surface step CHCHCHCH* + O* → CHCHCHC* + OH* on the (110) face of molybdenum / harmonic transition-state theory on r²SCAN+rVV10//rev-vdW-DF2 (remark: the same calculation in rev-vdW-DF2 missed its lab check on barriers) / base-10 logarithm of the per-site forward rate constant in s⁻¹ at 200 °C and unit coverages -0.1 / base-10 logarithm of the per-site forward rate constant in s⁻¹ at 300 °C and unit coverages 2.2 / base-10 logarithm of the per-site forward rate constant in s⁻¹ at 400 °C and unit coverages 3.8 / log10(k_rev/s⁻¹) at 300 °C, per site at unit coverages 8.8
reaction AlH2(iPr-amd)* → AlH(iPr-amd)* + H* on Al/Ni-terminated NiAl(110), iPr-amd: N,N'-diisopropylacetamidinate / harmonic transition-state theory on r²SCAN+rVV10//rev-vdW-DF2 (remark: the same calculation in rev-vdW-DF2 missed its lab check on barriers) / base-10 logarithm of the forward reaction rate constant in s⁻¹ at 200 °C 13.0 / base-10 logarithm of the forward reaction rate constant in s⁻¹ at 300 °C 13.1 / base-10 logarithm of the forward reaction rate constant in s⁻¹ at 400 °C 13.1 / log10(k_rev/s⁻¹) at 300 °C, per site at unit coverages 11.2 / log10 γ at 300 °C, γ = reaction probability per gas-surface collision 0.0
the reaction SiN(C(CH3)(NCH3))(CH3)* → Me-amd* + Si* on Si-terminated NiSi2(111), Me-amd: N,N'-dimethylacetamidinate / harmonic transition-state theory on RPBE//rev-vdW-DF2 / base-10 logarithm of the forward reaction rate constant in s⁻¹ at 200 °C 6.9 / base-10 logarithm of the forward reaction rate constant in s⁻¹ at 300 °C 8.1 / base-10 logarithm of the forward reaction rate constant in s⁻¹ at 400 °C 8.9 / log10(k_rev/s⁻¹) at 300 °C, per site at unit coverages 5.1
elementary step SiHI2* + * → SiHI* + I* on Mo3Si(110) with Si termination / harmonic transition-state theory on rev-vdW-DF2 (remark: this method missed its lab check on barriers) / base-10 logarithm of the forward reaction rate constant in s⁻¹ at 200 °C 10.7 / base-10 logarithm of the forward reaction rate constant in s⁻¹ at 300 °C 11.1 / base-10 logarithm of the forward reaction rate constant in s⁻¹ at 400 °C 11.3 / log10(k_rev/s⁻¹) at 300 °C, per site at unit coverages 10.5